First-principles data

Al₂NP (Pmc2₁) was studied in PBE+D4, where its longitudinal wave velocity of the polycrystalline aggregate equals 8.793 km s⁻¹, its polycrystalline shear wave velocity equals 4.909 km s⁻¹ and its Debye temperature derived from elastic moduli equals 665.4 K.

L12 Pt₃Fe (Pm-3m) was studied in PBE (remark: not the ground state), where its longitudinal wave velocity of the polycrystalline aggregate equals 4.396 km s⁻¹, its polycrystalline shear wave velocity equals 2.216 km s⁻¹ and its Debye temperature derived from elastic moduli equals 300.5 K.

cubic SnTiO₃ was studied in MACE-MPA-0 (machine-learned potential), where its longitudinal wave velocity of the polycrystalline aggregate equals 7.082 km s⁻¹, its polycrystalline shear wave velocity equals 3.680 km s⁻¹ and its Debye temperature derived from elastic moduli equals 531.6 K.

Rh (Fd-3m) was studied in r2SCAN (remark: doubtful), where its longitudinal wave velocity of the polycrystalline aggregate equals 5.152 km s⁻¹, its polycrystalline shear wave velocity equals 2.306 km s⁻¹ and its Debye temperature derived from elastic moduli equals 314.6 K. When Rh (Fm-3m) is measured, the transverse speed of sound is 3.47 km/s. When Rh (fcc, Fm-3m) is measured, the longitudinal speed of sound is 6190 m/s, or 6.19 km/s (293 K) and the Debye temperature is 480 K.

Within SevenNet-l3i5 (machine-learned potential), ScTaFe₂ (Fm-3m) is found to have a longitudinal wave velocity of the polycrystalline aggregate of 4.994 km s⁻¹, a polycrystalline shear wave velocity of 2.262 km s⁻¹ and a Debye temperature derived from elastic moduli of 310.9 K.

HfSi₂ (Immm) was studied in PBEsol, where its longitudinal wave velocity of the polycrystalline aggregate equals 5.483 km s⁻¹, its polycrystalline shear wave velocity equals 3.099 km s⁻¹ and its Debye temperature derived from elastic moduli equals 410.1 K.

Within GFN1-xTB (tight binding), wurtzite BN is found to have a longitudinal wave velocity of the polycrystalline aggregate of 15.79 km s⁻¹, a polycrystalline shear wave velocity of 10.18 km s⁻¹ and a Debye temperature derived from elastic moduli of 1840 K. In experiments on it, the longitudinal speed of sound is 16 km/s (wurtzite, orientational average, inelastic X-ray scattering), the transverse speed of sound is 11450 m/s (wurtzite, orientational average, inelastic X-ray scattering) and the Debye temperature is 1400 K (wurtzite, 300 K).

NiCu₂ (Fm-3m) was studied in PBEsol, where its longitudinal wave velocity of the polycrystalline aggregate equals 4.317 km s⁻¹, its polycrystalline shear wave velocity equals 0.992 km s⁻¹ and its Debye temperature derived from elastic moduli equals 143.2 K.

B20 CoSi (P2₁3) was studied in GFN1-xTB (tight binding), where its longitudinal wave velocity of the polycrystalline aggregate equals 6.834 km s⁻¹, its polycrystalline shear wave velocity equals 3.432 km s⁻¹ and its Debye temperature derived from elastic moduli equals 507.9 K. Experimentally, it has a Debye temperature of 510 K (calorimetric).

CsCl-type ThBi was studied in PET-OMat-S (machine-learned potential), where its longitudinal wave velocity of the polycrystalline aggregate equals 2.934 km s⁻¹, its polycrystalline shear wave velocity equals 1.343 km s⁻¹ and its Debye temperature derived from elastic moduli equals 144.0 K.

Within MACE-MPA-0 (machine-learned potential), Pt3Ag (Pm-3m) is found to have a longitudinal wave velocity of the polycrystalline aggregate of 3.820 km s⁻¹, a polycrystalline shear wave velocity of 1.798 km s⁻¹ and a Debye temperature derived from elastic moduli of 239.7 K.

Within PET-OMat-S (machine-learned potential), MgNiCr4O8 (F-43m) is found to have a longitudinal wave velocity of the polycrystalline aggregate of 7.544 km s⁻¹, a polycrystalline shear wave velocity of 3.858 km s⁻¹ and a Debye temperature derived from elastic moduli of 580.6 K.